Au2ZnSiSe4 [I-4] / DFT-r2SCAN / calculated minimum direct band gap: 0.269 eV